crystal	space group	case	theory	remark	result
Ru(0001) slab with H adatoms in threefold fcc sites at full monolayer coverage	-	N atom (in C6H16N, which has no bond to the surface; bonded to H and 3 C) of reacted NEt3 (turned into C6H16N (with H from the slab, with no bond to the surface)), coverage 0.99 per nm²	r2SCAN on r2SCAN+rVV10 geometries	other products may be lower; the hole is probably overscreened in this small cell; a charge-transfer final state, so the main line may lie higher	N Bader charge (core-hole state, incl. hole charge) -1.16 e; number of electrons gained by the adsorbate on core-hole formation from Bader analysis, which overestimates the charge transfer 0.44
bare CoSi2(111) slab whose topmost trilayer is Si–Co–Si	-	N atom (bonded to 3 C, and to Si of the surface) of intact adsorbed NMe3, coverage 0.91 per nm²	r2SCAN on r2SCAN+rVV10 geometries	-	net Bader charge of the nitrogen atom in the ground state -1.28 e; N Bader charge (core-hole state, incl. hole charge) -1.21 e; number of electrons gained by the adsorbate on core-hole formation from Bader analysis, which overestimates the charge transfer 0.32
dried a-SiO2 with strained, exposed Si atoms and 1.4 free OH groups per nm²	-	N atom (bonded to 2 C, and to Si of the surface) of intact adsorbed pyridine, coverage 0.69 per nm²	r2SCAN on r2SCAN+rVV10 geometries	one small patch, and a learned potential made the glass; the surface is metastable, as it has a lower form	net Bader charge of the nitrogen atom in the ground state -1.50 e; N Bader charge (core-hole state, incl. hole charge) -1.29 e; number of electrons gained by the adsorbate on core-hole formation from Bader analysis, which overestimates the charge transfer 0.12
bare β-Si3N4(0001)	-	surface N atom (bonded to 2 Si, and to C of the adsorbate; 0.3 Å below the adsorbate-free surface's top heavy atom; one of 2 alike) beside intact adsorbed aniline, coverage 0.67 per nm²	r2SCAN on r2SCAN+rVV10 geometries	the surface is metastable, as it has a lower form	net Bader charge of the nitrogen atom in the ground state -1.91 e; N Bader charge (core-hole state, incl. hole charge) -1.52 e; range (max − min) of N 1s shifts over like atoms in the initial-state approximation 0.31 eV
wurtzite GaN	P6_3mc	interstitial N neighboring a H interstitial defect, charge 0, atom: N with 1 N at 1.44 Å and 2 Ga at 1.86 Å, bonded to the defect's own N	r2SCAN	-	net Bader charge on N in the ground state -1.10 e; Δq_Bader(N) relative to the pristine bulk 0.51 e
Ir(111)-(2×2)-O (θ = 1/4, fcc sites)	-	N atom (bonded to 2 C and Hf; N-C 1.36 to 1.46 Å, N-Hf 2.18 Å; one of 2 alike) of intact adsorbed HfCp(NMe2)3, coverage 0.98 per nm²	r2SCAN on r2SCAN+rVV10 geometries	-	net Bader charge of the nitrogen atom in the ground state -1.30 e; N Bader charge (core-hole state, incl. hole charge) -1.23 e; number of electrons gained by the adsorbate on core-hole formation from Bader analysis, which overestimates the charge transfer 0.70
Cu	Fm-3m	N interstitial at the (111) intrinsic stacking fault	r2SCAN	-	nitrogen Bader net charge at the most energetically favourable site within the fault -1.25 e; nearest-neighbour distance of N at the lowest-energy site in the fault 1.917 Å; Q_Bader(N), far from the fault -1.26 e; nearest-neighbor distance of N far from the fault 1.912 Å; defect relaxation volume away from the fault, in the bulk-like region 9.9 Å3
clean (010)-oriented NiSi surface (Pnma convention, b shorter than a and c)	-	N atom (bonded to 2 H and C) of intact adsorbed aniline, coverage 0.89 per nm²	r2SCAN on r2SCAN+rVV10 geometries	the thin slab distorts; the surface is metastable, as it has a lower form	net Bader charge of the nitrogen atom in the ground state -1.36 e; N Bader charge (core-hole state, incl. hole charge) -1.36 e; number of electrons gained by the adsorbate on core-hole formation from Bader analysis, which overestimates the charge transfer 0.65
bare MgO(100)	-	N atom (bonded to 2 H and N, and to Mg of the surface; one of 2 alike) of intact adsorbed N2H4, coverage 0.71 per nm²	r2SCAN on r2SCAN+rVV10 geometries	-	net Bader charge of the nitrogen atom in the ground state -0.87 e; N Bader charge (core-hole state, incl. hole charge) -0.97 e; number of electrons gained by the adsorbate on core-hole formation from Bader analysis, which overestimates the charge transfer 0.16
HfZrO4	Pc	C on O's site next to N on O's site, polar orthorhombic phase, Hf and Zr in alternate (001) planes, charge +3, on the O site with 2 Hf at 2.04 to 2.13 Å and 1 Zr at 2.17 Å and the O site with 2 Hf at 2.13 to 2.25 Å and 2 Zr at 2.13 to 2.26 Å, atom: N with 1 C at 1.31 Å, 2 Hf at 2.22 to 2.45 Å and 2 Zr at 2.27 to 2.64 Å, part of the defect	r2SCAN	-	net Bader charge on N in the ground state -1.58 e
4H-SiC	-	N incorporated on the C sublattice neighboring Cl incorporated on the C sublattice, 4H polytype, charge 0, on the C site with 4 Si at 1.88 to 1.90 Å, atom: N with 3 Si at 1.74 to 1.78 Å, part of the defect	r2SCAN	-	net Bader charge on N in the ground state -2.27 e
wurtzite AlN	P6_3mc	C incorporated on the N sublattice, charge -1, atom: N with 4 Al at 1.87 to 1.92 Å, 3.1 Å from the defect	r2SCAN	-	net Bader charge on N in the ground state -2.41 e; Δq_Bader(N) relative to the pristine bulk -0.01 e